formula & case & theory & work function φ [eV] \\
\hline
BaRh$_{2}$GeP & (100)-oriented film, about 8 Å thick, with Ru for the outermost Rh & r²SCAN & 4.02 \\